Calculated properties

| Formula | Symmetry | Case | Theory | Result |
|---|---|---|---|---|
| tetragonal HfO4Ti | #115 | at p = 12 GPa | GW (G₀W₀@PBE) | theoretical smallest direct gap 4.120 eV |
| hexagonal AlC2GaW4 | #187 | uniaxial strain ∥ [0001]: -0.5% | SCAN | density of states within about 0.2 eV of the Fermi level 0.498 states/eV per atom |